DFT results

According to r²SCAN+rVV10, C10H12Cu2N10O2 [P21/c, No. 14] has an electrons per atom (filled shells, N 2p) of 3.8, a band centre from the valence band top (filled shells, N 2p) of -4.50 eV, an electrons per atom (filled shells, H 1s) of 0.6 and a band centre from the valence band top (filled shells, H 1s) of -6.06 eV.
According to DFT-r2SCAN, VFeIr2 [P4/mmm, No. 123] has a net moment of 0.46 μB per atom.
According to r²SCAN+rVV10, RbTlSnCl6 [P-31c, No. 163] has a volume of 31.8 Å³ per atom.
At the DFT-r2SCAN level, La2IrIn [Cmcm, No. 63] shows an elastic constant (C11) of 86.9 GPa, an elastic constant (C12) of 41.2 GPa, an elastic constant (C13) of 40.5 GPa, an elastic constant (C22) of 82.7 GPa, an elastic constant (C23) of 37.7 GPa and an elastic constant (C33) of 93.1 GPa.
At the DFT-r2SCAN level, LaHf2CuP4 [Cmcm] shows a states at the Fermi level per eV per atom of its element (La 5d) of 0.058, a states at the Fermi level per eV per atom of its element (La 4f) of 0.064, a states at the Fermi level per eV per atom of its element (Hf 5d) of 0.16, a states at the Fermi level per eV per atom of its element (Cu 3d) of 0.087 and a states at the Fermi level per eV per atom of its element (P 3p) of 0.14.
According to r²SCAN+rVV10, AgTeSe2 [Pmn21, No. 31] has an absorption of a small sphere in water (400 to 700 nm) of 12 μm²/μm³ and an absorption of a small sphere in water (700 to 1350 nm) of 12 μm²/μm³.
According to DFT-r2SCAN, Ba2Pd5In4 [Fmmm, No. 69] has a reflectance (450 nm) of 42 %, a reflectance (550 nm) of 56 %, a reflectance (633 nm) of 62 % and a reflectance (650 nm) of 62 %.
According to DFT-r2SCAN, Sc3Rh2Ir [P-3m1, No. 164] has a colour CIELAB (L*) of 75, a colour CIELAB (a*) of 8, a colour CIELAB (b*) of 21 and a colour CIELAB (C*) of 23.
According to DFT-r2SCAN, Mg6Pt5 [Cmmm, No. 65] has a reflectance (450 nm) of 61 %, a reflectance (550 nm) of 61 %, a reflectance (633 nm) of 66 % and a reflectance (650 nm) of 67 %.
According to DFT-r2SCAN, RbGaSi3O8 [P-1, No. 2] has a hole mass (at 3° from [111]) of 3.5 m_e and a hole mass (at 17° from [1−1−1]) of 27 m_e.
According to DFT-r2SCAN, TaFeIr2 [P4/mmm, No. 123] has an energy of formation of -0.52 eV per atom.
At the DFT-r2SCAN level, V2W5Mo5 [C2/m, No. 12] shows a mean Bader charge (V) of 0.79 e, a mean Bader charge (W) of -0.29 e and a mean Bader charge (Mo) of -0.03 e.